DFT results

## CoMn7La4Ge4 in #160
r²SCAN results
remark: doubtful: it includes the strain energy of another functional's geometry
LaCo2Ge–LaMn2Ge mixing energy (R-3m endmembers as reference): -21.05 meV atom⁻¹

## CoMnLaGe in #160
LDA results
remark: doubtful
LaCo2Ge–LaMn2Ge mixing energy (R-3m endmembers as reference): 32.43 meV atom⁻¹